Computed values

With one-shot HSE06 on r²SCAN+rVV10 orbitals and geometries, we obtain for a free-standing (001) slab of polar orthorhombic (Pca21) ZrO<sub>2</sub> with 6 cation layers (2 adsorbed H<sub>2</sub>O per face in a 27 Å² cell, negative face given 1 H⁺ taken from the positive face, polar direction c) (remark: not checked against measurements; rough, as the bare film leaves this phase) a total adsorption energy E<sub>ads</sub> of H<sub>2</sub>O per cell, referenced to the clean film (negative = exothermic) of -5.185 eV.

Calculations on a free-standing (101) slab of polar orthorhombic (Pca21) HfO<sub>2</sub> with 8 cation layers (slab at -1.5% equibiaxial strain, polar axis along [001], coverage of 1 OH⁻ (positive face) and 1 H⁺ (negative face) per 35 Å²) with HSE06 on r²SCAN+rVV10 geometries (remark: not checked against measurements; rough, as the bare film leaves this phase) yield a reaction energy relative to the bare film per pair of charges added to the surfaces, with uptake of H<sub>2</sub>O (negative if favorable) of -2.566 eV.

Calculations on a free-standing (001) slab of polar orthorhombic (Pca21) Hf<sub>0.5</sub>Zr<sub>0.5</sub>O<sub>2</sub> with 4 cation layers (polar c axis, alternating Hf and Zr planes, 2 H<sub>2</sub>O adsorbed on each surface per 26 Å² cell, surfaces labeled by the as-cut polarization) with r²SCAN on r²SCAN+rVV10 geometries (remark: the same calculation in r2SCAN+rVV10 missed its lab check; the film left that phase as it relaxed, and what it became depends on the search; rough, as the bare film leaves this phase) yield an E<sub>ads</sub> per H<sub>2</sub>O on the clean slab (negative if exothermic) of -1.410 eV.